crystal  symmetry  case  method  remark  result
a-HfO₂ carrying 6.7 OH nm⁻², 0.8 nm⁻² of which were then replaced by Br  -  recoil ejection of HfBr from the surface, simulated at 0 K in a 1.19 nm² cell, one trajectory: HfBr (6 Hf-O bonds to the surface, Hf 2.37 Å below the highest atom) kicked as a whole along the outward normal with 15.79 eV, the departing fragment being the kicked atoms plus any ligands held on them, less any that have broken away  r2SCAN molecular dynamics  may be off, as the trajectory didn't conserve energy well; a learned potential made the glass  peak restoring force F_max on the ejecting fragment 7.45 eV/Å; vertical rise of the escaping fragment at the force maximum 2.52 Å
single Bi adatom on the Pt(100) surface  -  -  PBEsol  the same calculation in r2SCAN+rVV10 missed its lab check on metal adatoms  E_ads (vs. isolated atom, negative = bound) -5.738 eV
amorphous Nb2O5  -  one triplet O2 molecule, at one cell's lowest site, centred 1.17 Å from the nearest atom of the undisturbed glass, closest contact O to O 2.67 Å, at rest  r2SCAN+rVV10  a learned potential made the glass; bonds of the glass change; the search can miss sites where the gas takes an electron or reacts; counted from a lower form of the glass  rigid-host harmonic ω_max of the guest 1600 cm^-1; guest harm. vib. freq. (2nd highest, glass fixed) 180 cm^-1; 3rd highest harmonic vibrational wavenumber of the guest in the rigid glass 170 cm^-1; 4th highest guest harmonic frequency in the frozen-host approximation 150 cm^-1; 5th highest guest harmonic frequency in the frozen-host approximation 100 cm^-1; 6th highest guest harmonic frequency in the frozen-host approximation 90 cm^-1
supported Mn_3 cluster on bare InP(110)  -  lowest total energy among the structures sampled, no cluster-surface reaction  r2SCAN+rVV10  this method missed its lab check; an atom lies within the surface; the intact adatom is only metastable; rests on an intact structure that is metastable against reacting with the surface  binding energy per atom relative to isolated adatoms (positive = bound) 0.29 eV
Si₃H₈* → SiH₃SiH₂* + SiH₃* on iPr-amd-precovered (1.3 nm⁻²) Ni/Si-terminated NiSi(111)  -  1.54 nm² cell, iPr-amd: N,N'-diisopropylacetamidinate  harmonic transition-state theory on RPBE//rev-vdW-DF2  an adsorbed state may be short-lived; only a state on top of the layer, and a chemisorbed one may have been missed; it may split as it lands; the layer rearranges into a higher form than its reference, and a lower one may exist; the reactant is unbound in this method, so this means little  log10 of the rate constant of the forward reaction in s⁻¹ at 200 °C -8.2; log10 of the rate constant of the forward reaction in s⁻¹ at 300 °C -4.9; log10 of the rate constant of the forward reaction in s⁻¹ at 400 °C -2.6
chlorine-passivated Si₀.₅Ge₀.₅(100)-2×1 surface with a single Cl bonded to every dimer atom  -  etch step (*Si)2GeCl2 + HCl(g) → (*Si)GeCl3 + *SiH (HCl breaking the Ge-Si back bond; once the site has reacted with 1 HCl), central Ge with r(Ge–Cl) = 2.17, 2.19 Å and r(Ge–Si) = 2.41, 2.43 Å before reaction, scissile bond 2.43 Å, A_cell = 1.22 nm²  RPBE//r2SCAN+rVV10  r2SCAN+rVV10 missed its lab check on barriers; includes the strain of a crowded layer; one random arrangement of the alloy  reaction barrier measured from the adsorbed initial state 2.10 eV; TS energy relative to isolated reactants 2.15 eV; energy barrier for the reverse reaction 1.85 eV; overall energy barrier (largest rise from any state to a later one) 2.15 eV
amorphous Ga-Zn-O with Ga:Zn = 1:5  -  O atom (bonded to 1 Ga and 3 Zn; 2.81 Å from the defect) at an O vacancy with one H 2.1 Å away (charge -1; as H on metal; the missing O was bonded to 1 Ga and 2 Zn; the metals nearest to the vacant site are Ga at 1.4 Å, Zn at 1.7 Å, Zn at 1.7 Å, Zn at 2.9 Å and Ga at 3.2 Å)  HSE06 on r2SCAN geometries  such values missed their lab check; a learned potential made the glass; metals trap two of the electrons, and in HSE06 such forms are almost never as stable as charge +1  NQCC C_Q for ¹⁷O -2.80 MHz
ordered Hf₀.₅Zr₀.₅O₂  Pc  N_O–Al_Zr complex, polar orthorhombic phase, Hf and Zr in alternate (001) planes, charge +1, spin 1/2, on the O site with 1 Hf and 2 Zr at a mean 2.11 Å, about C1 symmetry, nucleus: O with 1 N at 1.41 Å, 1 Zr at 2.16 Å and 1 Hf at 2.26 Å, 1.41 Å from the atom with the most spin  HSE06  -  ¹⁷O A-tensor eigenvalue of smallest magnitude 9.15 MHz; oxygen-17 hyperfine interaction tensor eigenvalue with the middle absolute value 12.9 MHz; oxygen-17 hyperfine interaction tensor eigenvalue farthest from zero -45.5 MHz; A_iso^core(¹⁷O) 12.8 MHz
Zn at the Σ3 (112) symmetric tilt boundary with a [1-10] tilt axis in fcc iridium  -  replacing Ir, 2.76 solute atoms per nm²  r2SCAN + Landauer transport  this method missed its lab check on pure metals' clean boundaries; may not be converged  additional specific resistance due to the solute 0.207 fΩ m²; RA product 0.782 fΩ m²; average reflection probability R 61.0 %; areal Landauer conductance 0.7801 ×10¹⁵ S/m²
β-Si₃N₄  -  Irᵢ, charge +1, spin 1, about S6 symmetry, nucleus: N with 3 Si at 1.76 Å and 1 Ir at 2.46 Å, 2.46 Å from the atom with the most spin, mean of 6 alike  DD-PBE0 on HSE06 geometries  -  ¹⁴N isotropic hyperfine coupling constant 9.28 MHz; ¹⁴N anisotropic hyperfine constant b (A∥ = a + 2b) 1.99 MHz; ¹⁴N quadrupole coupling constant e²qQ/h -1.15 MHz; net spin within the atom's Voronoi cell 0.070 electrons
the aqueous cleavage of the Ge-Si bond of GeH(OH)2-SiH3 (a cluster model of SiGe) by acid hydrolysis with H3O⁺  -  3 further explicit waters, etchant at 1 mol/L, dissociative path  ωB97M-V/C-PCM//B3LYP-D4  this method missed its lab check; no saddle was found, so a constrained structure stands in for it; probably too high, as the hydronium must stay beside the bond  ΔG_TS2 relative to the free reactants (Ge-O bond forming, T = 25 °C) 141.6 kJ mol⁻¹
an O vacancy near the interface of orthorhombic Hf0.5Zr0.5O2(100) on amorphous Al2O3  -  1.3 Å into the amorphous Al2O3 from interface 1, total charge 0, reaction: the O vacancy + H2 → 2 H on its cations  RPBE + transition-state theory with a kT/h prefactor  one path at one site in one model; the H2 is bound to the site; not checked against measurements  log10 of the ZPE-corrected reverse rate constant in s⁻¹ at 125 °C -13.0; log10 of the ZPE-corrected reverse rate constant in s⁻¹ at 400 °C -2.2
amorphous In-Ga-O with In:Ga = 1:2  -  O atom (bonded to 1 In and 2 Ga; 2.95 Å from the defect) at an O vacancy (charge +2; the missing O was bonded to 2 Ga; nearest metals Ga at 1.9 Å, Ga at 2.7 Å, Ga at 2.8 Å, In at 2.8 Å and Ga at 3.1 Å)  HSE06 on r2SCAN geometries  such values missed their lab check; a learned potential made the glass  NQCC C_Q for ¹⁷O 4.75 MHz
O vacancy with added NH near the interface of amorphous La₂O₃ on amorphous SiO₂  -  z = 0.5 Å into amorphous La₂O₃, with z = 0 at interface 1  HISS  one site in one model; a metastable level in HSE06; the same calculation in HSE06 missed its lab check  Fermi level above the amorphous La₂O₃ VBM at which charge states +1 and 0 have equal formation energy 1.35 eV
amorphous Ga-Zn-O with Ga:Zn = 5:1  -  random atom, free of defects  HSE06 ΔSCF on r2SCAN geometries  not checked against measurements; a learned potential made the glass  O 1s core-level shift (CLS) from the mean O 1s binding energy of the defect-free film, averaged over the 6 sites with 3 Ga and 1 Zn nearest neighbours 0.16 eV; mean Zn 2p binding energy of 16 sites minus that of all Zn atoms in the defect-free film -0.06 eV; minimum ΔE_B(Zn 2p) over 16 sites, referenced to the mean for Zn in the defect-free film -0.56 eV; Zn 2p BE shift vs. the defect-free film's Zn mean (highest of 16 sites) 0.35 eV; Zn 2p XPS BE shift variability between sites (1 SD, n = 16) 0.24 eV; Zn 2p core-level shift (CLS) averaged over the 11 sites with 4 O as bonded neighbours and referenced to the mean Zn binding energy in the defect-free film -0.06 eV
amorphous In-Ga-Zn-O (In:Ga:Zn = 2:3:1)  -  O atom (bonded to 2 Ga and 1 Zn; 3.69 Å from the defect) at an O vacancy (charge +2; the missing O was bonded to 2 Ga and 1 Zn; nearest metals Ga at 2.0 Å, Zn at 2.1 Å, Zn at 2.7 Å, Ga at 3.2 Å and Ga at 3.2 Å)  r2SCAN  such values missed their lab check; a learned potential made the glass; includes a lasting rearrangement of the glass  NQCC C_Q for ¹⁷O 3.80 MHz; quadrupolar asymmetry parameter η_Q 0.88
amorphous In-Ga-O with In:Ga = 3:1  -  defect-free quenched configuration #6  r2SCAN ΔSCF  such values missed their lab check; a learned potential made the glass  change in the site-averaged binding-energy spacing ΔE_B(O 1s − In 3d) on going from crystalline In₂O₃ to the sample -0.05 eV; change in mean [BE(O 1s) − BE(Ga 2p)] vs. crystalline β-Ga₂O₃ -0.51 eV
monoclinic ZrO₂ (P21/c) alloyed with Ba and Mo at 3.12% and 3.12% of the metal sites, respectively  -  cell and ions relaxed to zero stress, single Zr₃₀BaMoO₆₄ SQS cell  r2SCAN+rVV10  not checked against measurements  energy referenced to the polar Pca21 structure -22.5 meV per formula unit
a shorted capacitor of polar (Pca21) HfO2 (001) between Ti-ended TiN(111) electrodes  -  8 cation planes thick, rock-salt TiN strained to fit the film, abrupt single-domain model, polarization counted from cubic fluorite, with 1/2 O removed and 1/2 N added for each outermost cation at its top interface, polarized away from the top interface  r2SCAN+rVV10  the same calculation in HSE06 missed its lab check  electron injection barrier at the electrode from which the polarization points away 1.54 eV; n-type SBH (polarization into the interface) 1.28 eV; hole barrier Φ_h at the interface with negative bound polarization charge 3.42 eV; hole injection barrier at the electrode to which the polarization points 3.68 eV
aqueous In-N scission with H₃PO₄ as the etching species (InCl₂(H₂O)-NHIn(OH)₂(H₂O) cluster for InN)  -  3 additional explicit waters, etchant concentration 1 mol/L, via initial coordination of the entering group to the metal  ωB97M-V/SMD//B3LYP-D4  this method missed its lab check; the metal has fewer neighbors than in many solids, so may react far more easily than its film; the metal may hold too few waters; ωB97M-V's barriers on metals are below measured ones; forms with a further bridge, which can be much lower, were left out  gas-phase electronic contribution to the activation free energy at 25 °C -14.2 kJ mol⁻¹; solvation contribution to the Gibbs free energy of activation (implicit solvent, 25 °C) 91.7 kJ mol⁻¹; ZPE contribution to ΔG‡ at 25 °C -4.5 kJ mol⁻¹; thermal enthalpy part of the Gibbs energy barrier at 25 °C 0.4 kJ mol⁻¹; −TΔ‡S (25 °C) -1.6 kJ mol⁻¹
yttrium-doped HfO₂ in the polar Pca2_1 phase, Y on 12.5% of cation sites with compensating V_O on 3.12% of O sites  -  (001) film, -2% epitaxial strain, one Hf₂₈Y₄O₆₂ SQS supercell  r2SCAN+rVV10  -  Q_Bader(Y), mean 2.24 e; Q_Bader(Hf), mean 2.72 e; Q_Bader(O), mean -1.37 e
low-density amorphous structure of InGaZnO₄ at 5.24 grams per cubic centimetre  -  O atom (bonded to 2 Ga and 1 Zn; 3.85 Å from the defect) at interstitial H (charge +1; as a hydroxyl; nearest metals Ga at 2.4 Å, In at 2.6 Å, Zn at 2.7 Å, Ga at 2.9 Å and Zn at 3.4 Å)  r2SCAN  not checked against measurements; a learned potential made the glass; without the cell's charged background, about 0.2 eV higher per unit of positive charge; with the core hole its sign may differ  initial-state contribution to the O 1s binding energy shift from the average over O atoms in the defect-free film -0.06 eV; initial-state oxygen 1s core-electron binding energy minus that of the same atom without the defect 0.01 eV
bare GaN(10-10)  -  reaction PH3(g) → PH2* + H* (dissociative adsorption; PH2 goes to the Ga atom and H to the N atom) at two bonded surface atoms (bare Ga and bare N), surface cell area 1.32 nm²  r2SCAN+rVV10  -  Bader charge of the reacting Ga atom at the transition state 1.54 e; Bader charge of the reacting N atom at the transition state -1.58 e; Bader charge of the reacting P atom at the transition state 0.96 e; Bader charge of the reacting H atom at the transition state 0.11 e
polar orthorhombic (Pca21) ZrO₂ with Ti on 12.5% of the cation sites  -  biaxially strained (0%) (111) film, single Zr₂₈Ti₄O₆₄ SQS, coherent polarization reversal, O-crossing path through Pbcm (cation planes traversed)  HSE06 on r2SCAN+rVV10 geometries  not checked against measurements  energy barrier to polarisation reversal, ΔE_b 137.7 meV per formula unit